First-principles data

[HSE] MnTi₂O₅ in C2/c, monoclinic: calculated band gap = 2.24 eV
[r2SCAN+rVV10] FeSbSe (010) surface in P2₁/c, monoclinic, spin polarization neglected: ionization energy = 4.85 eV
[HSE] K3Cu(CN)4 in R3c: calculated band gap = 5.56 eV
[r²SCAN] HfPt₅Be (113) surface in P4/mmm, tetragonal: surface energy = 2.07 J/m²
[G₀W₀@r2SCAN (with r2SCAN's spin-orbit coupling added)] CdSiN2 in Pna21: calculated least direct gap by G0W0 with spin-orbit coupling = 3.64 eV, calculated excess of the least direct gap over the band gap by G0W0 with spin-orbit coupling = 0.55 eV
[r²SCAN] MgNiAl2 in P4/mmm, (001) surface, no spin: surface energy = 0.95 J/m²
[r²SCAN] FeNi₄Pt₄Au₂ in R-3m, rhombohedral: density = 15.71 g/cm³, energy above competing phases = 113 meV/atom, cohesive energy = 4.86 eV/atom, states at Fermi level = 0.72 per eV per atom
[r²SCAN] Ti₉O₂N₈ in C2/m, monoclinic: density = 5.12 g/cm³, energy above competing phases = 21 meV/atom, cohesive energy = 6.67 eV/atom, states at Fermi level = 0.37 per eV per atom
[r²SCAN] TiGe₂O₆ in Pnnm, orthorhombic: density = 5.51 g/cm³, energy above competing phases = 10 meV/atom, cohesive energy = 5.59 eV/atom
[r²SCAN] InAlO3 in R3m: density = 5.80 g/cm³, energy above competing phases = 45 meV/atom, cohesive energy = 5.44 eV/atom
[r²SCAN] γ-germanium nitride (100) surface in Fd-3m, cubic: surface energy = 1.92 J/m²
[HSE] Sr₅CaSi₂O₁₀ in P2₁, monoclinic: volume = 14.3 Å³ per atom